## tetragonal intermetallic Sc5PdGa4 (110) surface in P4/mmm, t_film = 4.7 Å
BEEF-vdW results
DOS near E_F (about ±0.2 eV): 1.221 states/eV per atom

## Ta5Mo in C2/m
MVS results
DOS near E_F (about ±0.2 eV): 0.990 states/eV per atom

## hexagonal intermetallic FePt5 (10-10) surface in P-62m, t_film = 16.5 Å
DFT (r2SCAN) results
DOS near E_F (about ±0.2 eV): 0.870 states/eV per atom
spin polarisation in the vicinity of the Fermi level: -26.28 %
largest local magnetic moment (spin contribution): 3.583 μ_B

## hexagonal intermetallic MgScGa (10-10) surface in P63/mmc, t_film = 4.1 Å
optB88-vdW results
DOS near E_F (about ±0.2 eV): 1.338 states/eV per atom

## tetragonal PuPt2Si2 (plutonium platinum silicide) in P4/nmm, (100)-oriented surface, t_film = 4.2 Å
DFT-PBEsol results
remark: not the ground state
DOS near E_F (about ±0.2 eV): 2.410 states/eV per atom
spin polarisation in the vicinity of the Fermi level: 70.19 %

## tetragonal intermetallic YScRuAg (110) surface in P4mm, t_film = 11.7 Å
TASK results
DOS near E_F (about ±0.2 eV): 0.589 states/eV per atom

## Co2BiO6 in P-31m, (11-20) surface, 9.7 Å film
DFT (r2SCAN) results
DOS near E_F (about ±0.2 eV): 0.434 states/eV per atom
spin polarisation in the vicinity of the Fermi level: 38.10 %
largest local magnetic moment (spin contribution): 1.698 μ_B

## tetragonal intermetallic Ca4Au5In in P4/mmm
DFT-PBEsol results
DOS near E_F (about ±0.2 eV): 0.555 states/eV per atom

## intermetallic Mg3Ga, (111) slab, ~12 Å thick, outermost Ga replaced by Al
SCAN+rVV10 results
remark: doubtful
DOS near E_F (about ±0.2 eV): 0.365 states/eV per atom

## tetragonal intermetallic MgMn2Rh3 (101) surface in P4/mmm, t_film = 11.4 Å
DFT (r2SCAN) results
DOS near E_F (about ±0.2 eV): 0.832 states/eV per atom
spin polarisation in the vicinity of the Fermi level: 49.09 %
largest local magnetic moment (spin contribution): 4.226 μ_B

## trigonal intermetallic SrMgCu2Ga2 (11-20) surface in P-3m1, t_film = 6.4 Å
DFT (r2SCAN) results
DOS near E_F (about ±0.2 eV): 0.530 states/eV per atom

## VWSn in I4/mmm, (101) surface, 9.4 Å film
hybrid DFT (HSE06) results
DOS near E_F (about ±0.2 eV): 0.611 states/eV per atom

## tetragonal intermetallic IrRhCoAl3 (110) surface in P4mm, t_film = 8.3 Å
hybrid DFT (HSE06) results
DOS near E_F (about ±0.2 eV): 0.266 states/eV per atom
spin polarisation in the vicinity of the Fermi level: -6.05 %
largest local magnetic moment (spin contribution): 1.608 μ_B

## tetragonal intermetallic Y4Ru3Ni (100) surface in I4/mmm, t_film = 4.7 Å
HISS results
DOS near E_F (about ±0.2 eV): 0.544 states/eV per atom

## orthorhombic TiPSe in Immm
hybrid DFT (HSE06) results
DOS near E_F (about ±0.2 eV): 0.134 states/eV per atom

## tetragonal intermetallic RuPtNi2 (110) surface in P4/mmm, t_film = 11.2 Å
DFT-PBEsol results
DOS near E_F (about ±0.2 eV): 1.347 states/eV per atom

## Pt4CuSn in C2/m, (100) surface, 8.8 Å film
DFT (r2SCAN) results
DOS near E_F (about ±0.2 eV): 0.648 states/eV per atom

## monoclinic Ti2IrSi2 (titanium iridium silicide) in C2/m, (010)-oriented surface, t_film = 7.7 Å
DFT (r2SCAN) results
DOS near E_F (about ±0.2 eV): 0.788 states/eV per atom

## tetragonal intermetallic Mo2IrCo (110) surface in P4/mmm, t_film = 5.7 Å
DFT-PBEsol results
DOS near E_F (about ±0.2 eV): 1.213 states/eV per atom

## NiAu2 in C2/m, (001) surface, 13.4 Å film
HISS results
DOS near E_F (about ±0.2 eV): 0.239 states/eV per atom
spin polarisation in the vicinity of the Fermi level: -0.49 %
largest local magnetic moment (spin contribution): 0.983 μ_B

## tetragonal intermetallic MoRh4Pt4 (100) surface in I4/mmm, t_film = 12.2 Å
hybrid DFT (HSE06) results
DOS near E_F (about ±0.2 eV): 0.752 states/eV per atom

## rhombohedral Sc2SbS in R-3m
HSEsol+SOC results
DOS near E_F (about ±0.2 eV): 0.374 states/eV per atom
Fermi-surface average of v_F: 5.806 10⁵ m/s

## rhombohedral HfZr2NbN4 (hafnium zirconium niobium nitride) in R-3m, (11-20)-oriented surface, t_film = 4.8 Å
DFT-PBEsol results
DOS near E_F (about ±0.2 eV): 0.644 states/eV per atom

## rhombohedral Sr2P (strontium phosphide) in R-3m, (10-11)-oriented surface, t_film = 11.2 Å
optB88-vdW results
DOS near E_F (about ±0.2 eV): 0.518 states/eV per atom